Relaxed structures from a DFT study of Al(CH3O)Cl adsorbed on Al-terminated D023-ZrAl3(110)

They can include metastable forms and reference structures, such as a clean host or a free molecule. Learned potentials proposed many of the starting structures, and made any amorphous part.

A slab (Al67CClH3OZr18), relaxed in rev-vdW-DF2 with the first 48 atoms held:
91
Lattice="12.1265 0 0 -0.2084 12.1247 0 0 0 25" pbc="T T F"
Al 6.063 0 6
Al 0.993 1.01 6
Al 8.05 2.021 6
Al 2.979 3.031 6
Al 10.036 4.042 6
Al 4.966 5.052 6
Al -0.104 6.062 6
Al 6.952 7.073 6
Al 1.882 8.083 6
Al 8.938 9.094 6
Al 3.869 10.104 6
Al 10.925 11.114 6
Al 3.529 0.505 7.417
Zr 10.662 1.439 7.417
Zr 5.437 2.602 7.417
Al 0.444 3.537 7.417
Al 7.502 4.546 7.417
Zr 2.508 5.481 7.417
Zr 9.41 6.644 7.417
Al 4.416 7.579 7.417
Al 11.474 8.588 7.417
Zr 6.481 9.523 7.417
Zr 1.256 10.685 7.417
Al 8.389 11.62 7.417
Al 6.063 0 8.834
Al 0.993 1.01 8.834
Al 8.05 2.021 8.834
Al 2.979 3.031 8.834
Al 10.036 4.042 8.834
Al 4.966 5.052 8.834
Al -0.104 6.062 8.834
Al 6.952 7.073 8.834
Al 1.882 8.083 8.834
Al 8.938 9.094 8.834
Al 3.869 10.104 8.834
Al 10.925 11.114 8.834
Zr 3.451 0.581 10.25
Al 10.584 1.516 10.25
Al 5.515 2.525 10.25
Zr 0.522 3.46 10.25
Zr 7.423 4.623 10.25
Al 2.43 5.558 10.25
Al 9.488 6.567 10.25
Zr 4.495 7.502 10.25
Zr 11.396 8.665 10.25
Al 6.403 9.599 10.25
Al 1.334 10.608 10.25
Zr 8.467 11.543 10.25
Al 8.05 2.02 11.587
Al 10.042 4.043 11.573
Al -0.104 6.052 11.624
Al 1.876 8.084 11.576
Al 3.869 10.106 11.584
Al 5.853 12.123 11.585
Al 1.005 1.025 11.724
Al 2.96 3.019 11.723
Al 4.975 5.064 11.716
Al 6.937 7.062 11.713
Al 8.962 9.111 11.738
Al 10.912 11.101 11.722
Zr 10.651 1.443 13.059
Zr 5.437 2.589 13.05
Zr 2.506 5.498 13.055
Zr 9.417 6.61 13.063
Zr 6.487 9.519 13.062
Zr 1.267 10.684 13.05
Al 11.453 8.616 13.327
Al 3.462 0.571 13.421
Al 0.479 3.515 13.417
Al 7.4 4.603 13.369
Al 4.475 7.525 13.382
Al 8.457 11.559 13.402
Al 8.035 2.009 14.242
Al 9.983 3.995 14.206
Al 1.935 8.107 14.217
Al 3.879 10.112 14.238
Al 5.857 12.12 14.24
Al 0.012 6.103 14.391
Al 0.997 1.03 14.549
Al 2.958 3.03 14.547
Al 4.964 5.064 14.543
Al 6.911 7.091 14.543
Al 8.944 9.1 14.581
Al 10.916 11.073 14.554
Al 9.72 6.471 15.793
O 11.513 6.277 16.177
H 0.52 7.594 17.341
H 1.023 5.87 17.392
C 0.163 6.553 17.362
Cl 8.709 6.332 17.683
H 11.654 6.397 18.243

A slab (Al67CClH3OZr18), relaxed in rev-vdW-DF2 with the first 48 atoms held:
91
Lattice="12.1265 0 0 -0.2084 12.1247 0 0 0 25" pbc="T T F"
Al 6.063 0 6
Al 0.993 1.01 6
Al 8.05 2.021 6
Al 2.979 3.031 6
Al 10.036 4.042 6
Al 4.966 5.052 6
Al -0.104 6.062 6
Al 6.952 7.073 6
Al 1.882 8.083 6
Al 8.938 9.094 6
Al 3.869 10.104 6
Al 10.925 11.114 6
Al 3.529 0.505 7.417
Zr 10.662 1.439 7.417
Zr 5.437 2.602 7.417
Al 0.444 3.537 7.417
Al 7.502 4.546 7.417
Zr 2.508 5.481 7.417
Zr 9.41 6.644 7.417
Al 4.416 7.579 7.417
Al 11.474 8.588 7.417
Zr 6.481 9.523 7.417
Zr 1.256 10.685 7.417
Al 8.389 11.62 7.417
Al 6.063 0 8.834
Al 0.993 1.01 8.834
Al 8.05 2.021 8.834
Al 2.979 3.031 8.834
Al 10.036 4.042 8.834
Al 4.966 5.052 8.834
Al -0.104 6.062 8.834
Al 6.952 7.073 8.834
Al 1.882 8.083 8.834
Al 8.938 9.094 8.834
Al 3.869 10.104 8.834
Al 10.925 11.114 8.834
Zr 3.451 0.581 10.25
Al 10.584 1.516 10.25
Al 5.515 2.525 10.25
Zr 0.522 3.46 10.25
Zr 7.423 4.623 10.25
Al 2.43 5.558 10.25
Al 9.488 6.567 10.25
Zr 4.495 7.502 10.25
Zr 11.396 8.665 10.25
Al 6.403 9.599 10.25
Al 1.334 10.608 10.25
Zr 8.467 11.543 10.25
Al 6.069 0.001 11.574
Al 8.05 2.011 11.624
Al 10.03 4.042 11.576
Al -0.104 6.065 11.584
Al 1.88 8.081 11.585
Al 3.869 10.103 11.587
Al 1.002 1.022 11.716
Al 2.964 3.02 11.713
Al 4.99 5.069 11.738
Al 6.939 7.06 11.722
Al 8.95 9.108 11.724
Al 10.906 11.102 11.723
Zr 10.659 1.457 13.055
Zr 5.444 2.568 13.062
Zr 2.514 5.478 13.062
Zr 9.421 6.642 13.05
Zr 6.47 9.526 13.059
Zr 1.256 10.672 13.05
Al 7.48 4.574 13.327
Al 3.428 0.562 13.369
Al 0.503 3.483 13.382
Al 4.484 7.518 13.402
Al 11.408 8.654 13.421
Al 8.425 11.599 13.418
Al 10.088 4.066 14.217
Al -0.094 6.071 14.238
Al 1.884 8.079 14.24
Al 3.854 10.093 14.242
Al 5.802 12.079 14.207
Al 8.166 2.062 14.391
Al 0.992 1.022 14.543
Al 2.938 3.049 14.543
Al 8.943 9.113 14.548
Al 10.903 11.113 14.547
Al 4.972 5.058 14.581
Al 6.944 7.032 14.554
Al 5.748 2.432 15.793
O 7.542 2.24 16.176
H 8.662 3.581 17.326
H 9.185 1.863 17.391
C 8.317 2.536 17.358
Cl 4.738 2.295 17.683
H 7.685 2.38 18.242

A slab (Al67CClH3OZr18), relaxed in rev-vdW-DF2 with the first 48 atoms held:
91
Lattice="12.1265 0 0 -0.2084 12.1247 0 0 0 25" pbc="T T F"
Al 6.063 0 6
Al 0.993 1.01 6
Al 8.05 2.021 6
Al 2.979 3.031 6
Al 10.036 4.042 6
Al 4.966 5.052 6
Al -0.104 6.062 6
Al 6.952 7.073 6
Al 1.882 8.083 6
Al 8.938 9.094 6
Al 3.869 10.104 6
Al 10.925 11.114 6
Al 3.529 0.505 7.417
Zr 10.662 1.439 7.417
Zr 5.437 2.602 7.417
Al 0.444 3.537 7.417
Al 7.502 4.546 7.417
Zr 2.508 5.481 7.417
Zr 9.41 6.644 7.417
Al 4.416 7.579 7.417
Al 11.474 8.588 7.417
Zr 6.481 9.523 7.417
Zr 1.256 10.685 7.417
Al 8.389 11.62 7.417
Al 6.063 0 8.834
Al 0.993 1.01 8.834
Al 8.05 2.021 8.834
Al 2.979 3.031 8.834
Al 10.036 4.042 8.834
Al 4.966 5.052 8.834
Al -0.104 6.062 8.834
Al 6.952 7.073 8.834
Al 1.882 8.083 8.834
Al 8.938 9.094 8.834
Al 3.869 10.104 8.834
Al 10.925 11.114 8.834
Zr 3.451 0.581 10.25
Al 10.584 1.516 10.25
Al 5.515 2.525 10.25
Zr 0.522 3.46 10.25
Zr 7.423 4.623 10.25
Al 2.43 5.558 10.25
Al 9.488 6.567 10.25
Zr 4.495 7.502 10.25
Zr 11.396 8.665 10.25
Al 6.403 9.599 10.25
Al 1.334 10.608 10.25
Zr 8.467 11.543 10.25
Al 8.05 2.02 11.587
Al 10.042 4.043 11.573
Al -0.104 6.052 11.624
Al 1.876 8.084 11.576
Al 3.869 10.106 11.584
Al 5.853 12.123 11.585
Al 1.005 1.025 11.724
Al 2.961 3.019 11.723
Al 4.975 5.064 11.716
Al 6.937 7.062 11.713
Al 8.962 9.111 11.738
Al 10.912 11.101 11.722
Zr 10.652 1.443 13.059
Zr 5.437 2.589 13.05
Zr 2.506 5.498 13.055
Zr 9.416 6.61 13.062
Zr 6.487 9.519 13.062
Zr 1.267 10.684 13.05
Al 11.452 8.616 13.327
Al 3.462 0.571 13.421
Al 0.479 3.516 13.417
Al 7.4 4.604 13.369
Al 4.475 7.525 13.382
Al 8.457 11.56 13.402
Al 8.035 2.01 14.242
Al 9.983 3.996 14.206
Al 1.935 8.107 14.217
Al 3.879 10.113 14.238
Al 5.857 12.121 14.24
Al 0.012 6.104 14.391
Al 0.997 1.03 14.549
Al 2.958 3.03 14.547
Al 4.964 5.064 14.543
Al 6.911 7.091 14.543
Al 8.944 9.1 14.581
Al 10.916 11.073 14.554
Al 9.721 6.474 15.793
O 11.515 6.283 16.177
H 0.511 7.623 17.324
H 1.03 5.904 17.394
C 0.163 6.579 17.358
Cl 8.711 6.339 17.683
H 11.657 6.427 18.242

A slab (Al67CClH3OZr18), relaxed in rev-vdW-DF2 with the first 48 atoms held:
91
Lattice="12.1265 0 0 -0.2084 12.1247 0 0 0 25" pbc="T T F"
Al 6.063 0 6
Al 0.993 1.01 6
Al 8.05 2.021 6
Al 2.979 3.031 6
Al 10.036 4.042 6
Al 4.966 5.052 6
Al -0.104 6.062 6
Al 6.952 7.073 6
Al 1.882 8.083 6
Al 8.938 9.094 6
Al 3.869 10.104 6
Al 10.925 11.114 6
Al 3.529 0.505 7.417
Zr 10.662 1.439 7.417
Zr 5.437 2.602 7.417
Al 0.444 3.537 7.417
Al 7.502 4.546 7.417
Zr 2.508 5.481 7.417
Zr 9.41 6.644 7.417
Al 4.416 7.579 7.417
Al 11.474 8.588 7.417
Zr 6.481 9.523 7.417
Zr 1.256 10.685 7.417
Al 8.389 11.62 7.417
Al 6.063 0 8.834
Al 0.993 1.01 8.834
Al 8.05 2.021 8.834
Al 2.979 3.031 8.834
Al 10.036 4.042 8.834
Al 4.966 5.052 8.834
Al -0.104 6.062 8.834
Al 6.952 7.073 8.834
Al 1.882 8.083 8.834
Al 8.938 9.094 8.834
Al 3.869 10.104 8.834
Al 10.925 11.114 8.834
Zr 3.451 0.581 10.25
Al 10.584 1.516 10.25
Al 5.515 2.525 10.25
Zr 0.522 3.46 10.25
Zr 7.423 4.623 10.25
Al 2.43 5.558 10.25
Al 9.488 6.567 10.25
Zr 4.495 7.502 10.25
Zr 11.396 8.665 10.25
Al 6.403 9.599 10.25
Al 1.334 10.608 10.25
Zr 8.467 11.543 10.25
Al 8.048 2.034 11.569
Al 10.031 4.036 11.592
Al 12.018 6.063 11.588
Al 1.884 8.086 11.587
Al 3.868 10.102 11.588
Al 5.865 12.123 11.587
Al 1.006 1.023 11.72
Al 2.978 3.029 11.701
Al 4.984 5.071 11.721
Al 6.939 7.057 11.725
Al 8.95 9.1 11.718
Al 10.91 11.094 11.725
Zr 5.452 2.592 13.045
Zr 2.501 5.499 13.045
Zr 6.466 9.523 13.048
Zr 10.64 1.446 13.068
Zr 9.419 6.628 13.058
Zr 1.257 10.688 13.071
Al 3.467 0.574 13.449
Al 0.541 3.454 13.36
Al 7.45 4.593 13.427
Al 4.479 7.516 13.409
Al 11.42 8.625 13.383
Al 8.432 11.539 13.352
Al 8.003 1.994 14.216
Al 10.058 4.067 14.241
Al -0.096 6.056 14.243
Al 1.883 8.092 14.242
Al 3.864 10.102 14.243
Al 5.844 12.111 14.24
Al 3.005 3.053 14.496
Al 4.979 5.066 14.543
Al 6.942 7.06 14.549
Al 8.95 9.105 14.539
Al 10.929 11.062 14.524
Al 1.042 0.989 14.659
Al 10.687 1.553 15.813
O 0.305 1.391 16.378
C 0.986 1.585 17.631
Cl 9.499 1.714 17.594
H 1.628 2.478 17.566
H 1.605 0.702 17.848
H 0.241 1.721 18.424
